Calculated properties

formula & space group & system & functional & remark & E$_{vac}$ − E$_F$ [eV] \\
\hline
Ag$_2$PO$_4$(001) slab & No. 70 & 11.8 Å thick film & DFT-PBEsol & - & 7.10 \\
Cu3Si2 & R-3m & (10-11) surface, 6.9 Å film & DFT-HSE06 & - & 4.37 \\
Ta-W-Mo compound Ta$_3$W$_2$Mo$_3$ & No. 71 & (100) surface, 6.4 Å thick film & DFT-HSE06 & doubtful: the cells may differ in a second way, such as a distortion that only some of them made, so their differences needn't come from the stated change & 3.95 \\
Mg-Sc-Ir compound MgSc$_3$Ir$_2$ & - & (110) slab, ca. 9 Å thick, in the ordered crystal's own setting, outermost Ir sites occupied by Rh & DFT-r2SCAN & - & 3.74 \\
Ba-Pd-Ga compound BaPd$_2$Ga & No. 166 & (11-20) surface, 8.8 Å thick film & HSEsol+SOC & - & 3.12 \\
Ni-Cu compound NiCu & No. 194 & (10-10) surface, 6.4 Å thick film & DFT-PBEsol & - & 5.03 \\
Sr-Au-Al compound Sr$_2$Au$_2$Al & No. 43 & (100) surface, 10.8 Å thick film & MS1 & - & 2.85 \\
Ta-W compound Ta$_2$W$_3$ & No. 123 & (110) surface, 9.0 Å thick film & optB88-vdW & - & 4.98 \\
PdFeOTe(101) slab & No. 129 & 3.5 Å thick film & PBEsol+SOC & doubtful: the cells may differ in a second way, such as a distortion that only some of them made, so their differences needn't come from the stated change & 4.78 \\
Hf-Pd-Ag-Al compound HfPdAgAl & No. 216 & (110) surface, 11.4 Å thick film & rev-vdW-DF2 & - & 4.35 \\
VNiGa & I4mm & (110) surface, 7.5 Å film & r2SCAN+rVV10 & - & 4.57 \\
lanthanum gold germanide (LaAuGe) & No. 187 & (11-20) surface, 11.0 Å thick film & N12 & - & 3.37 \\
niobium manganese sulfide (NbMn$_2$S$_6$) & - & substitutional arsenic impurity at the sulfur site (next to 1 Mn and 2 Nb) in a sheet, 1 out of 18 & r2SCAN+rVV10 & - & 5.48 \\
Sc-Pd-Ni compound Sc$_3$PdNi$_2$ & No. 123 & (110) surface, 9.0 Å thick film & WC & - & 2.99 \\
BaPd2Au & R-3m & (10-10) surface, 5.3 Å film & DFT-HSE06 & - & 3.32 \\
Mg-Zr compound MgZr & - & (001) slab, roughly 10 Å in thickness, a {100} face of the cubic parent, outermost magnesium substituted with cadmium & EV93 & - & 3.09 \\